First-principles data

[r2SCAN meta-GGA] monoclinic CrFe5 (space group #12): density of states at the Fermi level = 0.55 per eV per atom
[r2SCAN meta-GGA] orthorhombic SrCu2Zn10 (space group #69): density of states at the Fermi level = 0.37 per eV per atom
[r2SCAN+U+rVV10] rhombohedral LiMn3Br8 (space group #166): density of states at the Fermi level = 0.73 per eV per atom
[r2SCAN meta-GGA] hexagonal MnPt5 (space group #189): density of states at the Fermi level = 1.36 per eV per atom